Simulation summary

Q³ α-cristobalite SiO2(101) surface (4.9 SiOH nm⁻²), band of the O-H stretch of OH bonded to two Hf (one mode per cell) at the reacting site after the step Hf-O-H* + HfCl4 → Hf-O-HfCl3* + HCl (earlier: HfCl4 binds at O-H and loses Cl as HCl, then H2O replaces the grafted group's Cl with OH, releasing HCl (three times)), 1.6 nm² per periodic cell by r2SCAN+rVV10 (remark: such values missed their lab check in r2SCAN+rVV10; the product may have lower forms) => ν̃_harm 3797 cm-1, anharmonic frequency (Morse estimate) 3609 cm-1, ω_harm (D in place of H) 2765 cm-1
otherwise H-terminated Si(001)-2×1, band of the rock of GeH3 bonded to Ge (2 modes per cell) at the reacting site after the step GeH4(g) → GeH3* + H* (at the two atoms of one dimer (bare Si and bare Ge)), 2.4 nm² per periodic cell by rev-vdW-DF2 (remark: the product may have lower forms) => intensity-weighted average harmonic wavenumber 442 cm-1